DFT results

ReCl₆ (R3̄, No. 148)
functional: r2SCAN+rVV10
net magnetic moment: 0.14 μB/atom

La₆Zn₃Al (P2₁/m, No. 11)
functional: DFT-r2SCAN
volume: 28.4 Å³/atom